Simulation summary

Calculations on FeHf2Ga2 (space group P4/mbm) with PBEsol+DMFT yield a calculated band gap of 0.00 eV.
With r2SCAN-L, we obtain for AlSiO3 (space group P-31m) (biaxially strained by +1.5% in the (0001) plane) a calculated band gap of 5.53 eV.
With TASK, we obtain for C2H7ClN4O5 (space group P21/c) (external pressure of 4 GPa) a calculated band gap of 5.94 eV.
With r2SCAN+D4, we obtain for C2CuN2Se2 (space group C2/m) (external pressure of 1 GPa) a calculated band gap of 0.00 eV.
Calculations on ScIr2Cd (space group Fm-3m) with hybrid DFT (HSE06) yield a calculated band gap of 0.00 eV.
With hybrid DFT (HSE06), we obtain for La4PtPS2 (space group P2/m) a calculated band gap of 0.00 eV.
Calculations on MoTa2Nb4 (space group C2/m) (external pressure of 6 GPa) with DFT-PBEsol yield a calculated band gap of 0.00 eV.
Calculations on C14H12Cl6Si2 (space group P-1) with HSE06+D3 yield a calculated band gap of 5.21 eV.